Computed values

| compound | symmetry | case | measured | method | remark | γ_surf [J m⁻²] |
|---|---|---|---|---|---|---|
| HgZn3Te4 | Pmn21 | (100) surface | - | DFT-r2SCAN | - | 0.22 |
| V8MoTc2 | C2/m | (31-1) surface | - | DFT-r2SCAN | - | 3.22 |
| Ge1 Ra2 S4 | Pnma | (010)-oriented surface | - | r²SCAN+rVV10 | - | 0.50 |
| Mo1 O5 Zr1 | C2/c | (100)-oriented surface | - | DFT-r2SCAN | - | 0.49 |
| Mo5 Nb1 | Cmmm | (112)-oriented surface | - | DFT-r2SCAN | - | 3.32 |
| Dy1 Mg1 | Pm-3m | (210)-oriented surface | - | DFT-r2SCAN | - | 1.10 |
| Pd4 Si1 Sr1 | P6/mmm | (11-22)-oriented surface | - | DFT-r2SCAN | - | 1.22 |
| Ca2Ni6P5 | I4/mmm | (107) surface, no spin | - | DFT-r2SCAN | - | 0.97 |
| MgFeCrO4 | Imma | (211) surface | - | r²SCAN+U | may be polar | 1.70 |
| Ga1 Hf4 N2 | P6_3/mmc | (10-13)-oriented surface | - | DFT-r2SCAN | - | 2.02 |
| Ba2 H10 Mg3 | C2/m | (11-1)-oriented surface | - | DFT-r2SCAN | - | 0.59 |
| Al1 Co2 Ga1 | P4/mmm | (103)-oriented surface | - | DFT-r2SCAN | - | 2.22 |
| O3 Te1 | R-3c | (01-12)-oriented surface | - | DFT-r2SCAN | - | 1.36 |
| O8 Si2 V3 | Cmce | (111)-oriented surface | - | DFT-r2SCAN | - | 1.65 |
| B4 MgSe | - | (21-30)-oriented surface | - | DFT-r2SCAN | - | 0.52 |
| defect chalcopyrite CdIn2Te4 | - | (103)-oriented surface | - | r²SCAN+rVV10 | - | 0.51 |
| Ca1 O3 Pt1 | Cmcm | (011)-oriented surface | - | DFT-r2SCAN | - | 1.58 |
| Fe4 Ni15 Rh1 | P4/mmm | (101)-oriented surface | - | DFT-r2SCAN | - | 2.67 |
| Mn1 Pd3 Zn12 | P4/mmm | (001)-oriented surface | - | DFT-r2SCAN | - | 1.35 |
| Bi1 F6 La1 | Amm2 | (111)-oriented surface | - | r²SCAN+rVV10 | - | 0.72 |
| Al1 La1 Pd2 Zn1 | P4/nmm | (112)-oriented surface | - | DFT-r2SCAN | - | 1.10 |
| bcc Fe | Im-3m | (100) surface | Fe (bcc, Im-3m): mean surface energy = 2.1 J/m² | DFT-r2SCAN | - | 2.35 |
| ZrCuSiAs | P4/nmm | (001) surface | - | DFT-r2SCAN | - | 1.51 |
| Cl1 Na1 | - | (100)-oriented surface | surface energy = 0.3 J/m² (halite, single crystal, (100) face) | r²SCAN+rVV10 | - | 0.27 |
| Ga2 Mn1 | P4/mmm | (110)-oriented surface | - | DFT-r2SCAN | - | 1.25 |
| P1 Sr1 | P-62m | (10-10)-oriented surface | - | DFT-r2SCAN | - | 0.97 |
| Ag6SbF12 | R-3 | (21-31) surface | - | DFT-r2SCAN | - | 0.24 |
| Al1 Au2 Sc1 | Fm-3m | (331)-oriented surface | - | DFT (LDA) | - | 1.36 |
| S1 Te2 Zn3 | P3m1 | (11-20)-oriented surface | - | r²SCAN+rVV10 | - | 0.37 |
| As1 Cd1 P1 | C2 | (130)-oriented surface | - | r²SCAN+rVV10 | - | 0.72 |
| Ca1 Mg1 P2 Sr1 | Cmc2_1 | (130)-oriented surface | - | DFT-r2SCAN | - | 0.82 |
| Be1 Cs1 Sc1 Se3 | Cmcm | (130)-oriented surface | - | DFT-r2SCAN | - | 0.24 |